Calculated properties

Au atom dissolved interstitially in amorphous Si3N4, net charge +3, mean of per-cell minimum-energy sites
functional: DFT (r2SCAN)
remark: this method missed its lab check; a learned potential made the glass; charge or spin leaves the guest in some cells; the guest binds to a flaw of the glass in some cells
dNN of Au: 2.07 Å